According to MACE-MPA-0 (machine-learned potential), PdPtZnTe₆ (P312) has a shear modulus (Hill average) of 15.58 GPa, a Young's modulus (Hill average) of 42.21 GPa, an elastic constant C11 of 89.02 GPa, an elastic constant C12 of 39.23 GPa, an elastic constant C13 of 33.39 GPa and an elastic constant C33 of 58.17 GPa.
At the PET-MAD-S 1.6 (machine-learned potential) level, CaZn₅As₄ (P3̄m1) shows an elastic constant C11 of 70.12 GPa, an elastic constant C12 of 95.73 GPa, an elastic constant C13 of 33.48 GPa, an elastic constant C33 of 114.0 GPa and an elastic constant C44 of -41.37 GPa.
According to HSE06+D3(BJ), CN₆O (Pnma) has a calculated smallest direct gap of 4.894 eV.
At the PBEsol level, FeCu₃C₆N₆ (P3̄1m) (remark: doubtful) shows a volume of 16.1 Å³/atom.
At the revTPSS level, Y₂Zn₁₇ (R3̄m) (under biaxial strain of +2.4% in the (0001) plane) (remark: doubtful) shows an extinction coefficient at 589 nm of 5.057.
According to PBE+U, NaNi₂BiF₈ (I422) has a net magnetic moment of 0.33 μB/atom.
According to SOGGA, CdFeIr2 (Fm-3m) has a density of states within about 0.2 eV of the Fermi level of 0.478 states/eV per atom, a mean Fermi velocity of 4.505 10⁵ m/s, a spin polarisation near the Fermi level of 64.44 % and a largest spin moment on one atom of 3.169 μB.
At the TASK level, Rb3CoH6 (Fm-3m) (+1.2% biaxial strain in the (111) plane) shows a median energy of the optical transitions of 9.221 eV.